Simulation summary

- intermetallic TaIr2 (space group P6_422): PET-MAD-S 1.6 (machine-learned potential) elastic constant C11 324.1 GPa, elastic constant C12 266.8 GPa, elastic constant C13 174.8 GPa, elastic constant C33 489.9 GPa, elastic constant C44 -184.8 GPa
- intermetallic PtPdLiGa (space group P4mm): PBEsol (remark: doubtful: the cell is unstable against strain in DFT) elastic constant C11 126.5 GPa, elastic constant C12 169.3 GPa, elastic constant C13 106.6 GPa, elastic constant C33 219.8 GPa, elastic constant C44 68.28 GPa
- intermetallic Ni3Ga (space group Fm-3m): PBEsol (remark: doubtful: the cell is unstable against strain in DFT) elastic constant C11 178.5 GPa, elastic constant C12 222.3 GPa, elastic constant C44 144.9 GPa
- titanium vanadium silicide TiVSi (space group P4/nmm): SevenNet-0 (machine-learned potential) (remark: doubtful: the cell is unstable against strain in DFT) elastic constant C11 180.7 GPa, elastic constant C12 184.5 GPa, elastic constant C13 141.7 GPa, elastic constant C33 274.0 GPa, elastic constant C44 61.27 GPa
- SrGeS2O8 (space group R-3m): MACE-MPA-0 (machine-learned potential) elastic constant C11 69.23 GPa, elastic constant C12 27.78 GPa, elastic constant C13 47.16 GPa, elastic constant C33 152.5 GPa, elastic constant C44 -27.37 GPa
- RuTi3Ni4Ge4 (space group P3m1): PET-OMat-S (machine-learned potential) elastic constant C11 103.0 GPa, elastic constant C12 204.9 GPa, elastic constant C13 113.8 GPa, elastic constant C33 201.7 GPa, elastic constant C44 -14.95 GPa
- RhPtAgAl (space group F-43m): PET-OMat-S (machine-learned potential) (remark: doubtful: the cell is unstable against strain in DFT) elastic constant C11 134.1 GPa, elastic constant C12 180.4 GPa, elastic constant C44 29.83 GPa
- Ba2Ag3Se2Te2 (space group I4/mmm): PET-MAD-S 1.6 (machine-learned potential) elastic constant C11 69.04 GPa, elastic constant C12 22.30 GPa, elastic constant C13 14.29 GPa, elastic constant C33 44.16 GPa, elastic constant C44 -13.16 GPa